Within LAK ΔSCF on r2SCAN geometries, a Zn atom (neighbours O at 1.85, 1.89 and 1.90 Å; nearest metal Ga at 2.88 Å; 2.46 Å from the defect) at an O vacancy (charge +2; the missing O was bonded to 1 In, 1 Ga and 1 Zn; nearest metals In at 2.4 Å, Zn at 2.5 Å, Ga at 3.0 Å, Ga at 3.4 Å and Zn at 3.8 Å) in low-density a-InGaZnO4 (ρ = 4.75 g/cm³) (remark: not checked against measurements; a learned potential made the glass; includes a lasting rearrangement of the glass; without the cell's charged background, about 0.2 eV higher per unit of positive charge) is found to have a Zn 2p chemical shift in binding energy, referenced to the average of all Zn sites in the defect-free film of -0.04 eV.

A random atom in non-crystalline In–Ga–Zn oxide with [In]:[Ga]:[Zn] = 3:1:2 (defect-free) was studied in r2SCAN ΔSCF (remark: not checked against measurements; a learned potential made the glass), where its mean Zn 2p binding energy of 14 sites minus that of all Zn atoms in the defect-free film equals -0.07 eV, its lowest Zn 2p core-level shift among 14 sites, relative to the mean Zn 2p binding energy of the defect-free film equals -0.38 eV, its ΔBE(Zn 2p) relative to the Zn mean in the defect-free film (max of 14 sites) equals 0.29 eV and its Zn 2p XPS BE shift variability between sites (1 SD, n = 14) equals 0.19 eV.